According to r2SCAN on HSE06 geometries, the Sr_Zr–Ta_Zr center in monoclinic zirconium(IV) oxide (charge -2, spin 1/2, about C1 symmetry, nucleus: Zr with 7 O at 2.06 to 2.27 Å, 3.42 Å from the atom with the most spin) (remark: hardly checked against measurements for such a metal; the isotropic part lacks core polarization; in a test radical the isotropic part was over 25% off the all-electron value) has a b(⁹¹Zr) (axial hf coupling, A∥ = a + 2b) of 0.48 MHz. According to transition-state theory on r2SCAN+rVV10, the reaction W-O + H2S → W-SH + H-O of one molecule with one W-O bond in glassy WO₃ (attack on W bonded to 4 O, cleaving one typical 1.81 Å bond to O that bridges 2 W at 124°) (remark: not checked against measurements; a learned potential made the glass; its cells are open ones, with large voids; the attacked bond doesn't fully break; no tunnelling or back reaction) has a log10(A/s⁻¹) at 25 °C (ZPE term included in A) of 14.0, a log10(A/s⁻¹) at 400 °C (ZPE term included in A) of 13.2 and a log10(A/s⁻¹) at 900 °C (ZPE term included in A) of 12.9. According to DFT-HSE06, near-interfacial V_O in an amorphous ZrO₂/Al₂O₃ bilayer, both layers amorphous (0.6 Å into the amorphous ZrO2 from interface 1, total charge +2, reaction: H in the O vacancy + H on a nearby anion → the vacancy + H2) (remark: one path at one site in one model; the vacancy has moved by the end; the products have a lower arrangement; not checked against measurements) has a back-reaction barrier, Eb,rev of 1.11 eV. At the DFT-HSE06 level, B on Si's site next to vanadium (V, which isn't a vacancy) on Si's site in 4H-SiC (space group P63mc) (in its lowest form at each charge) (remark: not checked against measurements) shows a lowest eigenvalue of the elastic dipole tensor in charge state 0 (positive for lattice expansion) of -8.3 eV, an intermediate principal elastic dipole component, charge 0 (sign convention: positive = expansive) of -6.9 eV and a maximum eigenvalue of the elastic dipole tensor Pij for q = 0 (positive = expansive) of -5.8 eV. At the r2SCAN + one-dimensional multiphonon theory with HSE06 coupling level, Cl_O in cubic yttrium sesquioxide (net spin moment: 1 μB for charge 0, 2 μB for charge -1) (remark: the carrier changes its orbital on the way; from an extrapolated curve; such values missed their lab check badly, and real capture can be far faster) shows a direct multiphonon electron capture cross-section at room temperature, charge state 0 of 1.1e-16 cm². According to optB88-vdW//rev-vdW-DF2, the loss of one Cl atom from adsorbed RuCl₂(CO)₃ to the Ru(0001) surface, leaving RuCl(CO)₃* and Cl*, at a chlorine precoverage of 3.9 atoms per nm² (1.02 nm² of surface per periodic cell) (remark: the same calculation in rev-vdW-DF2 missed its lab check on clean surfaces' barriers; the layer rearranges into a higher form than its reference, and a lower one may exist) has a forward barrier Ea,fwd, referenced to the adsorbed reactant of 0.19 eV. According to ωB97X-D3(BJ), the gas-phase protolysis GeCl2(NH2)2 + NH3 → GeCl(NH2)3 + HCl has a ΔS‡ (298 K, 1 bar, singlet path, vs. separated reactants) of -158.6 J/(mol K) and a zero-point energy correction to the activation enthalpy from separated reactants (singlet pathway) of -3.4 kJ mol⁻¹. At the r2SCAN ΔSCF level, an O atom (neighbours Ga at 1.85 Å (which has 4 O), Zn at 1.94 Å (4 O), In at 2.24 Å (5 O); 2.51 Å from the defect) at an O vacancy with one H 2.8 Å away (charge -1; as H on metal; the missing O was bonded to 4 In; the metals nearest to the vacant site are In at 1.7 Å, In at 2.0 Å, In at 2.2 Å, In at 2.4 Å and Ga at 3.4 Å) in amorphous multicomponent oxide with In, Ga and Zn cations in a mole ratio of 3:2:1 (remark: not checked against measurements; a learned potential made the glass; it may ionize in a larger cell; metals trap two of the electrons, and in HSE06 such forms are almost never as stable as charge +1; without the cell's charged background, about 0.2 eV higher per unit of positive charge) shows a ΔBE(O 1s) relative to the O mean in the defect-free film of -0.46 eV. At the r2SCAN with HSE06 band edges level, Kᵢ in magnesium aluminium oxide spinel (μi = μi(pure element) for every species) (remark: a lower state may be missing; not checked against measurements) shows a formation energy with the Fermi level at midgap of 5.64 eV and a lowest-formation-energy charge state at midgap of 1 e. At the PBEsol on HSE06 geometries level, Re_Ga in monoclinic InGaZnO₄ (indium gallium zinc oxide) (space group P2/m) (Ga and Zn ordered in rows, charge +2, spin 1, about Cs symmetry, nucleus: Re with 5 O at 1.81 to 2.10 Å, part of the defect and with the most spin) (remark: transition-metal guests' couplings missed their lab check; the orbital term is left out, and may be large) shows an anisotropic ¹⁸⁷Re hyperfine constant b (A∥ = a + 2b) of 108 MHz. According to r2SCAN on HSE06 geometries, the Sn_Ga–V_As center in zinc-blende gallium monoarsenide (charge +1, spin 1/2, about Cs symmetry, nucleus: As with 4 Ga at 2.44 to 2.48 Å, 2.48 Å from the atom with the most spin, mean of 2 alike) (remark: this charge is never the stable one; the sign means little, as η is near 1) has a ⁷⁵As NQCC of 18.1 MHz. At the DFT-HSE06 level, a •Ge≡Si3 dangling-bond center close to the SiO₂/relaxed Si₀.₇₅Ge₀.₂₅(001) interface (0.5 Å into the Si0.75Ge0.25 from interface 2, total charge 0, reaction: Ge• + H2O → Ge-OH + H) (remark: one path at one site in one model; the released atom ends up bonded, not free; not checked against measurements) shows an EIS relative to neutral DB + H₂O(g) of -0.11 eV and an ETS relative to neutral DB + H₂O(g) of 1.81 eV. According to G0W0@ωB97X-D3(BJ)//ωB97X-D3(BJ), gaseous Ag(N2) (name: (dinitrogen)silver) (remark: not checked against measurements) has a vertical ionization energy from occupied level 1 (counted from the HOMO, degenerate levels as one) of 7.2 eV, a vertical ionization energy from occupied level 2 (counted from the HOMO, degenerate levels as one) of 12.1 eV, a vertical ionization energy from occupied level 3 (counted from the HOMO, degenerate levels as one) of 15.7 eV, a vertical ionization energy from occupied level 4 (counted from the HOMO, degenerate levels as one) of 16.9 eV, a vertical ionization energy from occupied level 5 (counted from the HOMO, degenerate levels as one) of 19.1 eV and a vertical ionization energy from occupied level 6 (counted from the HOMO, degenerate levels as one) of 34.8 eV. At the HISS level, the S_Si–Oᵢ center in c-elemental silicon (net spin moment: 0 μB for charge +2, 1 μB for charge +1) (remark: such values missed their lab check) shows a ΔE_rel at q = +2, initial geometry q = +1 of 0.31 eV, a Huang–Rhys factor on the q = +2 potential energy surface, starting from the q = +1 structure of 13, an effective phonon energy at charge +2, +2/+1 configuration coordinate of 24 meV, a ΔE_rel at q = +1, initial geometry q = +2 of 0.26 eV, a Huang–Rhys factor on the q = +1 potential energy surface, starting from the q = +2 structure of 12 and an effective phonon energy at charge +1, +2/+1 configuration coordinate of 22 meV. At the rev-vdW-DF2 level, an ordered monolayer of the carboxylic acid C7H6O2 (R-COOH → RCOO* + H*, R = phenyl, H* on a surface anion) on bare w-ZnO(10-10) (3.98 molecules/nm², 2 per cell) (remark: this kind of calculation missed its lab check; such changes were mostly too negative) shows a coating-induced vacuum level shift without band bending of -0.78 eV. At the HSE06 ΔSCF level, a Ga atom (bonded to 1 H at 1.92 Å and 4 N at 1.96 to 2.02 Å; bonded to the added H; 5.8 Å into the Al0.25Ga0.75N from the interface at the metal face (0001) of Al0.25Ga0.75N) at interstitial H (charge -1; 5.1 Å into the Al0.25Ga0.75N from the interface at the metal face (0001) of Al0.25Ga0.75N) in a stack of Si₃N₄ on polar-face Al₀.₂₅Ga₀.₇₅N (remark: atoms' shifts narrowly missed their lab check; one small model of the interface) shows a ΔEB(Ga 2p) with respect to the mean EB inside the Al₀.₂₅Ga₀.₇₅N without the defect of -0.67 eV. At the ωB97M-V/C-PCM//B3LYP-D4 level, the aqueous cleavage of the Si-N bond of Si(NH2)3-NH2 (a cluster model of silicon nitride) by water (4 further explicit waters, in pure water, an alternative to the lowest path found, associative path) (remark: this method missed its lab check; ωB97M-V's Si-N barriers are far below those from measured etch rates) shows a largest free energy barrier at 25 °C measured from the reactants or any preceding minimum of 86.4 kJ mol⁻¹. According to DFT-r2SCAN, Pᵢ in tetragonal NbAl₃ (niobium trialuminide) (space group I4/mmm) (preferred site, P with 5 Al and 3 Nb as neighbors, host Al displaced from regular lattice positions) (remark: rough, from a coarse k-mesh) has a relaxation volume of 19.8 Å³. At the HSE06 on r2SCAN geometries level, an In atom (bonded to 6 O at 2.12 to 2.30 Å) in amorphous oxide of In and Zn in the atomic ratio 2:1 (melt-quench model no. 3, without defects) (remark: such values missed their lab check, which had only other elements; a learned potential made the glass; the sign means little, as η is near 1) shows a nuclear quadrupole interaction constant C_Q(¹¹⁵In) of 168 MHz. At the r2SCAN+rVV10 level, a freestanding anatase (I41/amd) TiO₂ (110) slab with 12 cation layers (double-sided H₂O adsorption, 3 per side per 25 Å² cell) (remark: not checked against measurements; some molecules are loosely bound and turn easily; sensitive to the arrangement of H) shows an average bond distance in metal layer 1 counting from the face with the higher vacuum energy of 1.931 angstrom, an average bond distance in metal layer 2 counting from the face with the higher vacuum energy of 1.949 angstrom, an average bond distance in metal layer 3 counting from the face with the higher vacuum energy of 1.944 angstrom, an average bond distance in metal layer 4 counting from the face with the higher vacuum energy of 1.945 angstrom, an average bond distance in metal layer 5 counting from the face with the higher vacuum energy of 1.945 angstrom and an average bond distance in metal layer 6 counting from the face with the higher vacuum energy of 1.945 angstrom. According to HSE06-D3(BJ)//r2SCAN+rVV10, the reaction O-AlEt2* + H → O-AlEt* + C2H6 (ligand's removal by a hydrogen atom; following O-H* + AlEt3 → O-AlEt2* + C2H6; the grafted Al is bonded to one O and one OH of the surface) on α-cristobalite SiO₂(101) with a single-silanol density of 4.9 nm⁻² (calculated in a cell of 1.63 square nanometers) (remark: not checked against measurements) has an Ea (from the adsorbed state) of 0.85 eV, a ΔE‡ relative to separated reactants of 0.90 eV, a reverse energy barrier from the product state before desorption of 2.15 eV and an overall kinetic barrier (largest E_later − E_earlier over all pairs of states, counting desorption) of 0.90 eV. At the DFT-r2SCAN level, an O atom (neighbours Ga at 1.84 Å (which has 4 O), Ga at 1.92 Å (5 O), Ga at 2.01 Å (6 O); 2.8 Å from the defect) at an O vacancy holding one H (charge -1; as H on metal; the missing O was bonded to 3 Ga; nearest metals Ga at 1.9 Å, Ga at 2.1 Å, Ga at 2.2 Å, Ga at 3.2 Å and Ga at 3.3 Å) in amorphous oxide of In and Ga in the atomic ratio 1:5 (remark: such values missed their lab check; a learned potential made the glass; metals trap two of the electrons, and in HSE06 such forms are almost never as stable as charge +1) shows a C_Q(¹⁷O) of 4.62 MHz and an EFG tensor asymmetry of 0.51. At the ωB97X-D3(BJ) level, gaseous MoCl6 shows a dipole moment of 0.02 D. At the optB88-vdW//rev-vdW-DF2 level, the elementary step AlCl₄* → AlCl₃* + Cl* at the Al/Ru-terminated (110) surface of RuAl (remark: the same calculation in rev-vdW-DF2 missed its lab check) shows a forward barrier Ea,fwd, referenced to the adsorbed reactant of 0.29 eV.